DFT results

[PET-OMat-S (machine-learned potential)] tetragonal Y2Ir4GeSi3 [P-4m2], neutral V_Ir (site 1 of 3), 30-atom supercell, elemental reference states: defect formation energy = 2.45 eV
[HSE] weberite-type MgAg2InF7, Hg_In, on 1 of 4 sublattice sites: calculated widest gap near the Fermi level = 2.661 eV, calculated gap between filled and empty levels = 0.194 eV, net spin moment of the cell = 1 μB, largest spin moment on one atom = 0.537 μB
[r²SCAN] D019 MoCo3 [P63/mmc], W_Mo, on 1 of 6 sublattice sites: substitution energy = -0.10 eV
[r²SCAN] monoclinic CaCdNb4O12 [C2/m]: volume = 13.0 Å³/atom
[PBEsol+DMFT] hexagonal Ni2Mo3O8 [P63mc], neutral V_Mo, 26-site supercell: largest lasting moment of a d shell in the paramagnet = 1.900 μB, largest instantaneous moment of a d shell = 1.934 μB
[HISS] cubic GdPd2In [Fm-3m]: net moment = 1.83 μB/atom
[GGA-PBEsol] monoclinic Fe2Ir [C2/m], (100) surface plane, 16.7 Å thin film: density of states within about 0.2 eV of the Fermi level = 1.170 states/eV per atom, spin polarisation near the Fermi level = 2.55 %, largest spin moment on one atom = 2.831 μB
[r²SCAN] Pb4SnS2Se3 [R-3m], (11-20) surface, 6.4 Å film: mean distance to the nearest neighbour = 2.742 Å, distance between the film's outermost nuclei = 4.323 Å, shortest distance between two atoms = 2.551 Å
[r²SCAN] rhombohedral Y5Zr3N8 [R-3m], Hf_Zr, on 1 of 6 sublattice sites: substitution energy = 0.00 eV
[r²SCAN] orthorhombic ZrNbBi [Fmmm]: bulk modulus = 111 GPa
[HSE] orthorhombic SnGe2Si3N8 [Imm2], C_N (next to 2 Ge and 2 Si), on 1 of 16 sublattice sites (remark: doubtful: it includes the strain energy of another functional's geometry): substitution energy = 3.70 eV
[r²SCAN] rhombohedral Sc4PtCu2Al [R-3m], (11-20) surface plane, 11.5 Å thin film: mean distance to the nearest neighbour = 2.711 Å, distance between the film's outermost nuclei = 9.495 Å, shortest distance between two atoms = 2.572 Å
[GGA-PBEsol] cubic VW3 [Fm-3m], neutral W_V, 32-atom simulation cell, W-rich chemical potentials: defect formation energy = -0.10 eV
[optB88-vdW] ZnAl [P4/nmm], neutral Zn vacancy, 32-atom cell, Zn-rich (remark: doubtful: it includes the strain energy of another functional's geometry): defect formation energy = 0.42 eV
[GGA-PBEsol] rhombohedral Hf2ZrTiN4 [R-3m]: volume = 11.0 Å³/atom
[PET-OMAD-S (machine-learned potential)] triclinic Au2C3SeS2 [P-1]: energy of formation = 0.17 eV/atom